First-principles data

According to SG4, a (100) slab of Al6Au2Pd in Immm, No. 71 (slab thickness = 8.5 Å) has a work function φ of 4.37 eV. At the DFT (LDA) level, a (001) slab of Al4Ge2RhY2 in I4/mmm, No. 139 (slab thickness = 9.8 Å) shows a mean density of states in a window of roughly ±0.2 eV centred on EF of 0.634 states/eV per atom. At the r2SCAN+SOC level, a (100) slab of SSe5Sn5 in C2/m, No. 12 (slab thickness = 18.3 Å) shows a mean density of states in a window of roughly ±0.2 eV centred on EF of 0.370 states/eV per atom. At the DFT (r2SCAN) level, the (100) surface of SrAuBi2 in P4/nmm (7.1 Å film) shows an E_surf of 0.48 J/m². At the HSE06+D3(BJ) level, an isolated sheet of Hf3PtS4Te4 in P2/m, No. 10 (layer count 2) shows a theoretical bandgap of 0.00 eV. At the MACE-MPA-0 (machine-learned potential) level, a neutral Pd vacancy (12-fold site) in Pd5ScSi in P4/mmm, No. 123 (28-atom simulation cell, with respect to the elemental phases) shows a formation energy of 1.73 eV. At the DFT (r2SCAN) level, Cd3Se2Te in Cc shows a V/N of 30.9 Å³ per atom. At the SCAN+rVV10 level, a substitutional Bi impurity at the Pb site in NbO6Pb2Ti in Fm-3m, No. 225 (1 out of 8) (remark: doubtful: it includes the strain energy of another functional's geometry) shows a substitutional energy of 2.57 eV. According to r2SCAN+rVV10, Ge2NiTi in P4/nmm, No. 129 has an E_f of -0.47 eV atom⁻¹. At the DFT (r2SCAN) level, a substitutional P impurity at the N site (next to 3 Ti and 3 Zr) in N4TiV2Zr in R-3m, No. 166 (x_P = 4.17%) (remark: doubtful: the cells may differ in a second way, such as a distortion that only some of them made, so their differences needn't come from the stated change) shows an a-axis length of 3.053 Å, a lattice parameter c of 59.24 Å and a relative change in volume per atom of 3.001 %. According to DFT (r2SCAN), Ga substituting for Si (next to 4 Hf and 5 Pd) in HfPdSi in P21/m (1 in 12) has an a-axis length of 6.587 Å, a lattice parameter b of 3.898 Å, a lattice parameter c of 11.29 Å, an average distance from the dopant site to its 9 nearest neighbors of 2.656 Å and a relative change in volume per atom of 0.392 %. At the PBEsol+DMFT level, a neutral O interstitial in AuRhO2 in P63/mmc (32-atom cell) shows a long-time d-shell moment in the paramagnet (maximum over sites) of 0.037 Bohr magnetons and a maximum equal-time d-shell moment of 1.024 Bohr magnetons. According to HISS, the (010) surface of Bi3AsSe2 in C2/c (20.7 Å film) has a work function φ of 3.79 eV. At the MS1 level, a (001) slab of FeGe2NaO6 in C2/c, No. 15 (slab thickness = 7.9 Å) (remark: not the ground state; doubtful: it includes the strain energy of another functional's geometry) shows an E_surf of 1.10 J/m². According to hybrid DFT (HSE06), a neutral Mo vacancy (site 3 of 3) in Mo5V2W5 in C2/m, No. 12 (36-atom simulation cell, with respect to the elemental phases) (remark: doubtful: it includes the strain energy of another functional's geometry) has a formation energy of 4.57 eV. According to optPBE-vdW, Cd2PbSe3 in C2/c, No. 15 has a theoretical energy separation between the highest filled and lowest empty states of 0.000 eV. According to SOGGA, a substitutional In impurity at the Tl site in Li2Tl in Cmcm, No. 63 (1 out of 12) has a mean density of states in a window of roughly ±0.4 eV centred on EF of 0.284 states/eV per atom. At the MACE-MPA-0 (machine-learned potential) level, ClHfS2Tl in P21/m, No. 11 shows a V/N of 27.1 Å³ per atom. At the DFT-PBEsol level, LaO3Sc in R-3, No. 148 shows a Voigt–Reuss–Hill shear modulus of 46.73 GPa, a VRH Young's modulus of 125.8 GPa, a C11 of 230.2 GPa, a C12 of 127.8 GPa, a C13 of 92.26 GPa and a C33 of 168.3 GPa. According to MS-PBEl, a (111) slab of L12 Al3Ti (slab thickness = 6.8 Å) has a work function φ of 4.39 eV. At the DFT (r2SCAN) level, a neutral Al vacancy in AlSi2Sr in P-3m1, No. 164 (32-atom simulation cell, with respect to the elemental phases) shows a formation energy of 2.58 eV. At the DFT-PBEsol level, a neutral N interstitial in La3ScSn12 in P4/mmm (32-atom cell, from the pure elements) shows a formation energy of 0.19 eV. According to BLYP, the neutral Rh self-interstitial in Cs3F6Rh in R-3, No. 148 (30-atom simulation cell, with respect to the elemental phases) (remark: doubtful: it includes the strain energy of another functional's geometry) has a formation energy of 4.65 eV. According to rVV10+SOC, BaBeHP in P3m1, No. 156 (remark: without LO-TO splitting) has a highest optical phonon frequency at Γ of 1506 cm^-1.